Computed values

We ran ωB97M-V/C-PCM//B3LYP-D4 on the aqueous cleavage of the Si-N bond of Si(OPO(OH)2)(OH)2-NHSiH3 (a cluster model of nitride in phosphoric acid) by HF with H3PO4 (explicit solvation by 3 extra waters, 1 molar etchant in preassociated form, associative channel) (remark: this method missed its lab check; the change with temperature is unreliable; ωB97M-V's Si-N barriers are far below those from measured etch rates) and found that its log10 of the Eyring rate per bond in s⁻¹ (80 °C, 1 mol/L of preassociated etchant) is 2.8 and its log10 of the Eyring rate per bond in s⁻¹ (160 °C, 1 mol/L of preassociated etchant) is 4.7.